According to rev-vdW-DF2, SiF4 adsorbed on Si-terminated IrSi(011) (axes b < a < c) precovered with 10.2 F per nm² (1.57 nm² cell) (remark: the surface itself rearranges; the layer rearranges into a lower form than its reference; the layer has a lower arrangement that the search missed; the search may have missed a lower arrangement of the layer; may include a further rebuilding of the surface) has a longest fluorine-silicon bond length in the adsorbate of 1.58 Å.